First-principles data

KCs3Cl4 (Im-3m) | GGA-PBE (remark: doubtful: the cell and its end members may not have kept one structure) | CsCl–KCl mixing energy (Pm-3m endmembers as reference): 20.19 meV/atom
KCsCl2 (P4/mmm) | GGA-PBE (remark: doubtful: the cell and its end members may not have kept one structure) | CsCl–KCl mixing energy (Pm-3m endmembers as reference): 30.51 meV/atom